Calculations on LaAl₅ in P6/mmm with r2SCAN+rVV10 yield a crystallographic density Dx of 3.82 g/cm³, an E_compound − E_competing phases of 38 meV per atom, a cohesive energy per atom of 4.11 eV per atom and a N(EF) of 0.49 per eV per atom.

Calculations on Agᵢ in ferroelectric orthorhombic hafnium oxide with r2SCAN, against HSE06's band edges yield a donor level below the CBM of 1.76 eV, an acceptor transition level relative to the valence band maximum of 4.33 eV and a depth of the deepest CTL from the closest band edge of 1.76 eV.

Calculations on CsAuI₂Br in I4/mmm with r2SCAN+rVV10 yield a crystallographic density Dx of 5.79 g/cm³, an E_compound − E_competing phases of -1 meV per atom and a cohesive energy per atom of 2.69 eV per atom.

Calculations on SrCa(CO3)2 in Pmc21 with G0W0 with spin-orbit coupling yield a calculated electronic band gap of 8.31 eV.

With HSE06 (on a learned potential's structures, which DFT didn't relax again where its forces were small, with any size correction from that potential's own relaxations, and in HSE06's lattice), we obtain for BaZr(BO3)2 in R-3 (ion: Cu, by: interstitial, directions: 1) a HSE06 diffusion barrier for interstitial copper along the most favourable path of 0.245 eV.

Calculations on Ga₄SnSb₂Te in I4̄2m with HSE06 hybrid DFT yield a hole Fermi surface complexity factor (HSE06) of 1.8, a mh* in the lightest direction (HSE06) of 0.33 m_e, a mh* in the heaviest direction (HSE06) of 0.33 m_e, a smallest HSE06-calculated vertical energy distance from the hole band to the next band near the VB edge of 0.00 eV, an assured Nv*K* for holes (HSE06) of 1.8 and an assured DOS mass md* for holes from HSE06 of 0.48 m_e.

Calculations on InGaO₂ in R32 with r2SCAN+rVV10 yield a magnetic moment per atom of 0.00 μ_B/atom.

With r2SCAN meta-GGA, we obtain for SrRh₂P₂(116) in I4/mmm an E_surf of 0.87 J/m2.

Calculations on tetragonal CaTiO3 in I4/mcm with r2SCAN+rVV10 yield a formation enthalpy of -3.49 eV per atom. Experiment gives CaTiO3 (perovskite, orthorhombic, Pnma) a formation enthalpy of -1661 kJ/mol (298 K).

Calculations on Ti₅Sn₅O₁₄(110) in P1 with DFT (PBEsol) yield an E_surf of 0.30 J/m2.

With r2SCAN meta-GGA, we obtain for Li₂BaSiSe₄ in I4̄2m a mean atomic volume of 25.3 Å^3/atom.

Calculations on U₂Ru₆B(111) in Fm3̄m with r2SCAN meta-GGA yield an adsorption energy E_ads of H at the r2SCAN level of -1.09 eV, a ΔE_CO* (r2SCAN) of -2.365 eV and a r2SCAN adsorption energy of H relative to that of CO of 1.28 eV.

With r2SCAN meta-GGA, we obtain for Ca₂Pd₃Cu(202̄5) in R3̄m a workfunction of 3.23 eV.

Calculations on SrMg₁₁Zn₁₂Se₂₄ in Pm with HSEsol yield a magnetic moment per atom of 0.00 μ_B/atom.

Calculations on orthorhombic antimony selenide in Pnma with r2SCAN+rVV10 yield a crystallographic density Dx of 5.72 g/cm³, an E_compound − E_competing phases of -51 meV per atom and a cohesive energy per atom of 3.01 eV per atom. As measured, it has a density of 5.84 g/cm³ (orthorhombic) and a cohesive energy of 2.82 eV per atom (heats of formation).

Calculations on Ag₂CuAsSe₄ in I4̄ with r2SCAN meta-GGA yield a crystallographic density Dx of 5.71 g/cm³, an E_compound − E_competing phases of 20 meV per atom and a cohesive energy per atom of 2.96 eV per atom.